We ran PBEsol+DMFT on a (001) slab of VCoAs (space group No. 62) (d<sub>slab</sub> = 10.3 Å) and found that its maximum long-time d-shell magnetic moment in the paramagnetic phase is 1.342 μ_B, its maximum equal-time d-shell moment is 2.308 μ_B and its quasiparticle mass renormalization is 1.974.

When the (010) surface of Hf2ZrIn3 (space group Cmmm) (13.1 Å film) is calculated with WC, the average DOS within approximately ±0.2 eV of the Fermi level is 0.709 states/eV per atom.

We ran GGA-PBEsol on MnCo<sub>4</sub>Ge<sub>6</sub> (space group No. 121) and found that its min. optical phonon freq. at Γ (imag. as negative) is 89.04 cm^-1.

We ran HSE06 on a (10-10) slab of cesium manganese bromide (CsMnBr<sub>3</sub>) (space group No. 194) (d<sub>slab</sub> = 19.6 Å) (remark: not the ground state) and found that its total magnetic moment per atom is 1.00 Bohr magnetons per atom.

When Ni on the Hf site in dihafnium silicide (Hf<sub>2</sub>Si) (space group No. 140) (doped with 25% nickel) is calculated with optB88-vdW, the average DOS within approximately ±0.4 eV of the Fermi level is 0.703 states/eV per atom.

We ran r2SCAN+rVV10 on the (111) surface of Sc6Al2O (space group Fm-3m) (5.1 Å film) and found that its specific surface energy is 1.54 J/m².

We ran MACE-MPA-0 (machine-learned potential) on ordered AlP<sub>0.4</sub>As<sub>0.2</sub>Sb<sub>0.4</sub> (space group No. 160) and found that its K<sub>0</sub> is 72 GPa.

When a neutral Mo vacancy in Ta2W3MoN6 (space group P3m1) (48-atom cell) is calculated with r²SCAN, the mean radial shift ⟨Δr⟩ of the defect's first neighbours (negative if inward) is 0.067 Å and the maximum atomic displacement in the host lattice is 0.283 Å.